{"formula": "rhombohedral Cd1 Ge1 O6 Si1 Zn1", "sg": "R3, no. 146", "case": "+2% [0001] uniaxial strain", "xc": "HSE06@PBE", "theoretical minimum direct energy gap [eV]": 4.282}
{"formula": "NaBiS2", "sg": "R-3m", "case": "-1.5% biaxial strain in the (0001) plane", "xc": "PBE", "strain energy E_s [meV atom⁻¹]": 3.460, "average in-plane normal stress (+ tensile, − compressive) [GPa]": -1.454}